| Compound | Symmetry | Case | Method | Remark | Result |
|---|---|---|---|---|---|
| YFeO3 | P63/mmc | +4.5% biaxial strain in the (0001) plane | MACE-MPA-0 (machine-learned potential) | not the ground state | E(ε) − E(0) 26.33 meV atom⁻¹; ⟨σ$_{∥}$⟩ (tension positive) 6.991 GPa |
| ZrGeO4 | I-4m2 | +3% biaxial strain in the (110) plane | MACE-MPA-0+D3(BJ) (machine-learned potential) | - | E(ε) − E(0) 14.82 meV atom⁻¹; ⟨σ$_{∥}$⟩ (tension positive) 6.021 GPa |
| Sc2TaNbO8 | I-4 | -2% biaxial strain in the (001) plane | r2SCAN | doubtful | E(ε) − E(0) 13.06 meV atom⁻¹ |
| NbRuCo | Imma | -2% biaxial strain in the (100) plane | PET-OMat-S (machine-learned potential) | - | E(ε) − E(0) 14.21 meV atom⁻¹; ⟨σ$_{∥}$⟩ (tension positive) -8.264 GPa |
| InGaP2 | P3m1 | +1.5% biaxial strain in the (0001) plane | GFN1-xTB (tight binding) | - | E(ε) − E(0) 4.477 meV atom⁻¹; ⟨σ$_{∥}$⟩ (tension positive) 1.965 GPa |
| CdMgSTe | R3m, No. 160 | (11$\bar{2}$0) plane strained biaxially by +0.5% | CHGNet 0.3.0 (machine-learned potential) | - | E(ε) − E(0) 0.222 meV atom⁻¹; ⟨σ$_{∥}$⟩ (tension positive) 0.227 GPa |
| Ga2TeSe | - | sheet, +1% biaxial strain in its plane | revPBE | - | E(ε) − E(0) 2.154 meV atom⁻¹; mean in-plane 2D stress (positive = tensile) 0.741 N/m |
| GeSiN2O | P21 | -1.2% biaxial strain in the (001) plane | PET-OMat-S (machine-learned potential) | - | E(ε) − E(0) 2.887 meV atom⁻¹; ⟨σ$_{∥}$⟩ (tension positive) -2.976 GPa |